DFT results

F-43m GaAs host with magnesium incorporated at 3.7% of the gallium lattice positions (8.1×10²⁰ cm⁻³), periodic array of neutral dopants, at the undoped r2SCAN lattice, no spin-orbit coupling by HSE06 on r²SCAN geometries (remark: not checked against measurements) -> cell volume times rms matrix element of the dopant potential between valence states separated by 0.64 Å⁻¹ and lying 0.34 eV from the band edge 29 eV Å³
OsOF2⁺ formation from gas-phase OsOF3 (e⁻ + OsOF3 → OsOF2⁺ + F + 2e⁻) by CCSD(T)//ωB97X-D3(BJ) (remark: not checked against measurements; some of this molecule's thresholds have a large triples correction) -> thermochemical reaction threshold ΔE(0 K) 13.41 eV
WCl5 on a Si(100)-(2×1) slab whose dimer atoms each carry one F, coverage 0.85 per nm², intact by r²SCAN+rVV10 -> Bader net charge on the adsorbed molecule or its fragments 0.04 e, adsorption-induced vacuum level shift -0.45 eV, absolute net spin population of the adsorbate from Hirshfeld analysis 0.97 Bohr magnetons
reaction Ir(cod)Cp(g) + 35/4 CH3OH(g) → Ir(s) + 35/4 CO(g) + 13 CH4(g), cod: 1,5-cyclooctadiene by optB88-vdW//rev-vdW-DF2 (remark: this method missed its lab check, putting depositions too far uphill) -> reaction energy (electronic) -1.36 eV, Gibbs free energy of reaction at 200 °C and 1 bar partial pressure of each gas -10.90 eV, Gibbs free energy of reaction at 300 °C and 1 bar partial pressure of each gas -12.60 eV, Gibbs free energy of reaction at 400 °C and 1 bar partial pressure of each gas -14.29 eV
(3-dimethylaminopropyl)dimethylindium adsorbed on hydroxylated α-Al2O3(0001), with 15.3 bridging OH per nm², coverage 0.73 per nm², intact by RPBE-D3//r²SCAN+rVV10 (remark: not checked against measurements) -> Ead (negative values indicate attraction to the surface) -0.78 eV
HCHO on Si-terminated NbSi2(10-12) by rev-vdW-DF2 (remark: this method missed its lab check; the surface itself rearranges) -> adsorption energy, with more negative values meaning stronger binding -1.91 eV, formation energy taking CH4(g), H2O(g) and H2(g) as reference states 0.42 eV
β-Si3N4(0001) with 6.0 OH and 6.0 NH per nm², reaction O-H* + HfCl4 → O-HfCl3* + HCl at a full inhibitor layer of (dimethylamino)trimethylsilane (bound by SiMe3(NMe2) + H* → SiC3H9* + C2H7N; 2.0 per nm²), less one molecule per cell,, 1.50 nm² cell by rev-vdW-DF2//r²SCAN+rVV10 (remark: not checked against measurements; the slab has a lower form) -> ΔE, separated reactants → separated products -0.19 eV
H-covered Ge(110), reaction Ge2H6(g) + H* → GeH3* + GeH4(g) (exchange with a surface group; the molecule's Ge atom gives one of its own H atoms to the leaving group, and takes the surface's) at a surface Ge atom, 1.36 nm² cell by ωB97M-V//r²SCAN+rVV10 (remark: not checked against measurements) -> surface reaction barrier from the adsorbed reactant, E_act 1.66 eV, transition-state energy relative to the separated reactants 1.35 eV, reverse barrier from the adsorbed products 1.78 eV, maximum uphill energy along the full pathway through desorption, from any state to any later one 1.66 eV
Ti vacancy in a stack of amorphous HfO2 and amorphous SiO2 between TiN(001) electrodes with 1.7 more O per nm², in the electrode's outer plane at interface 1 (with the amorphous HfO2), at a site bonded to 5 N + 1 O, 8.6×10¹³ per cm² by DFT (PBEsol) (remark: one site in one model; only its sign was checked against measurements) -> electron Schottky barrier shift (positive if the effective work function rises) 0.26 eV
a rearranged form of amorphous SiO2 with free OH, after adsorbing 5.5 HCl per nm², 1.45 nm² cell by r²SCAN+rVV10 (remark: a rebuilt layer, which a real surface needn't reach; one patch of a glass that a learned potential made) -> vacuum potential energy step change from the unmodified surface, relative to the deep-slab potential 0.32 eV
Si2CN4 (Aea2), Al on Si's site by r2SCAN meta-GGA -> QTAIM charge of the Al atom with the defect in the -1 charge state 2.54 e
the gas-phase ion-pair formation e⁻ + Si(O)H(OH) → SiH(OH)⁺ + O⁻ + e⁻ by B2GP-PLYP-D3(BJ)//ωB97X-D3(BJ) (remark: not checked against measurements) -> thermochemical reaction threshold ΔE(0 K) 13.53 eV
tetragonal NbP (I41md) by PBEsol + non-self-consistent spin-orbit coupling on rescaled r²SCAN geometries (remark: not checked against measurements) -> area-normalized bulk ballistic conductance G_bal/A along [11-1] at room temperature 0.0353 ×10¹⁵ S/m²
S at the Σ5 (310)[001] symmetric tilt grain boundary in bcc Mo, one solute atom per 0.78 nm² by DFT (PBEsol) (remark: only its sign in r2SCAN was checked against measurements) -> change in ideal work of separation per segregant atom, Rice-Wang thermodynamic model, segregant at its most favourable site on either fracture surface (negative if embrittling) -2.28 eV
GaN (P63mc), periodically ordered alloy containing 1 Al_Ga per 2 Ga lattice sites, wurtzite structure, neutral GaAlN2 cell of symmetry P3m1, Al fills whole (0001) planes, in shear on (10-10) along [-12-10], other stresses relaxed by HSE06 on r²SCAN geometries (remark: not checked against measurements; earlier instabilities weren't tested) -> theoretical shear strength estimated at the r2SCAN peak-stress strain 20.4 GPa
vaporization of 1/4 Ta4Cl16F4(s) as TaCl4F(g), molecular crystal, space group I-4, 1 formula unit per primitive cell by r²SCAN-D4//rev-vdW-DF2 (remark: the same calculation in rev-vdW-DF2 missed its lab check on differences between like compounds) -> static sublimation energy without vibrational contributions 88.1 kJ mol⁻¹, solid-to-gas enthalpy change at 298 K 83.5 kJ mol⁻¹